Simulation summary

Calculations on C5Hf7Ta in No. 8 with GGA-PBE (remark: doubtful: it includes the strain energy of another functional's geometry) yield an enthalpy of mixing ΔH_mix from the R-3m end members Hf8C5 and Ta8C5 of -9.476 meV/atom.